Calculated properties

1. MoCr₂Sr₃O₉ (space group P3̄m1, #164): r2SCAN + spin-orbit coupling magnetic anisotropy constant 0.035 MJ/m³, magnetic anisotropy energy 0.019 meV per magnetic atom
2. K4Co3F12 (space group C2/m): r2SCAN+U energy of formation -2.64 eV/atom
3. Zn₄Au₂Sr (space group P4₂/mnm, #136): r²SCAN interband ε2 (0.5 eV) 74, interband ε2 (0.75 eV) 58, interband ε2 (1 eV) 38, interband ε2 (1.25 eV) 26, interband ε2 (1.5 eV) 24, interband ε2 (2 eV) 20
4. Au₂AgIrBa₈ (space group P2/m, #10): r²SCAN plasma frequency 1.92 eV, rms Fermi velocity 3.36 ×10⁵ m/s, resistivity times mean free path 46.7 ×10⁻¹⁶ Ω m², lowest plasma frequency 1.86 eV, highest plasma frequency 2.03 eV, resistivity times mean free path along best axis 41.5 ×10⁻¹⁶ Ω m²
5. WCs₃H₇ (space group Fmm2, #42): r²SCAN electron density of states mass 1.1 m_e, effective density of conduction states at 300 K 2.9e+19 per cm³, distance to the next conduction band of its spin 0.32 eV, hole mass 18 m_e, hole density of states mass 12 m_e, effective density of valence states at 300 K 1.1e+21 per cm³
6. Cd₂PbCl₆ (space group P3̄1m, #162): r2SCAN+rVV10 field gradient Vzz (Pb) 0.40 ×10²¹ V/m², field gradient's asymmetry (Pb) 0.00, field gradient Vzz (Cd) 0.54 ×10²¹ V/m², field gradient's asymmetry (Cd) 0.00, field gradient Vzz (Cl) -9.38 ×10²¹ V/m², field gradient's asymmetry (Cl) 0.36
7. Sn₃AlNi₁₂ (space group P4/mmm, #123): r²SCAN volume 12.2 Å³/atom
8. Ba2CuIn4Ga3 (space group P-4m2): r²SCAN interband ε2 (0.5 eV) 71, interband ε2 (0.75 eV) 33, interband ε2 (1 eV) 22, interband ε2 (1.25 eV) 20, interband ε2 (1.5 eV) 23, interband ε2 (2 eV) 23
9. Cu2GaTeSe2 (space group Cc): r²SCAN volume 22.9 Å³/atom
10. Ru₂KRbS₄ (space group C2, #5): r2SCAN+rVV10 energy of formation -0.77 eV/atom
11. Pt₄La₃Ge₄ (space group Immm, #71): r²SCAN volume 21.4 Å³/atom
12. Al₄ZnPd₃Sr₂ (space group P4̄m2, #115): r²SCAN electrons per atom (filled shells, Pd 4d) 9.4, band centre from the Fermi level (filled shells, Pd 4d) -3.58 eV, electrons per atom (filled shells, Zn 3d) 9.9, band centre from the Fermi level (filled shells, Zn 3d) -7.59 eV, electrons per atom (filled shells, Al 3p) 2.4, band centre from the Fermi level (filled shells, Al 3p) -2.56 eV
13. La₅Si₃N₉ (space group Cmce, #64): r²SCAN bulk modulus 144 GPa
14. C₃₀H₂₆MnN₄O₄S₂ (space group P1̄, #2): r2SCAN+rVV10 electron mass (at 19° from the normal to the ab plane) 9.1 m_e, electron mass (at 21° from b) 13 m_e, electron mass (at 10° from the normal to the bc plane) 22 m_e
15. PdIrP (space group P4/nmm, #129): r²SCAN plasma frequency 3.02 eV, rms Fermi velocity 5.69 ×10⁵ m/s, resistivity times mean free path 33.0 ×10⁻¹⁶ Ω m², lowest plasma frequency 3.00 eV, highest plasma frequency 3.06 eV, resistivity times mean free path along best axis 31.8 ×10⁻¹⁶ Ω m²
16. Ba(OH)Br·2H2O (space group P4/nmm): r2SCAN+rVV10 distance to the next valence band 0.00 eV
17. HfYbO₃ (space group Pnma, #62): r²SCAN electrons per atom (filled shells, O 2p) 4.9, band centre from the valence band top (filled shells, O 2p) -6.28 eV
18. Au₂Y₃Ca (space group Pmc2₁, #26): r²SCAN electrons per atom (filled shells, Y 4d) 2.2, band centre from the Fermi level (filled shells, Y 4d) -1.63 eV, electrons per atom (filled shells, Au 5d) 9.6, band centre from the Fermi level (filled shells, Au 5d) -5.01 eV
19. CrBeTlS₃ (space group Cmcm, #63): r²SCAN nearest neighbours (Be–S) 2.07 Å, nearest neighbours (Cr–S) 2.43 Å, nearest neighbours (Tl–S) 3.26 Å
20. PtPd₂Ti (space group P4/mmm, #123): r²SCAN states at Fermi level with spin-orbit coupling 0.22 per eV per atom
21. RhRu₂ (space group Cm, #8), Ru-99 Moessbauer spectrometry: r²SCAN mean isomer shift against Ru metal -0.01 mm/s
22. Pd5TlP (space group P4/mmm): HSE calculated band gap with spin-orbit coupling 0.00 eV
23. C₁₆H₁₄CoN₄O₂S₂ (space group P1̄, #2): r2SCAN+rVV10 quadrupole coupling size (O) 11.5 MHz, highest NQR line (O) 3.38 MHz, field gradient Vzz (S) 20.8 ×10²¹ V/m², field gradient's asymmetry (S) 0.23, quadrupole coupling size (S) 34.9 MHz, highest NQR line (S) 17.6 MHz
24. Ga₂Hf (space group I4₁/amd, #141): r²SCAN shear modulus 71.8 GPa, Young's modulus 178 GPa, Poisson ratio 0.24, density 10.2 g/cm³, hydrostatic bulk modulus 115 GPa, universal anisotropy index 0.08